{"compound": "rhombohedral SrCo₁₂B₆", "space_group": "R-3m, #166", "method": "r²SCAN", "magnetic moment per atom [μB/atom]": 0.54}
{"compound": "cubic PbHfO₃", "space_group": "Pm-3m, #221", "method": "r2SCANh", "magnetic moment per atom [μB/atom]": 0.00}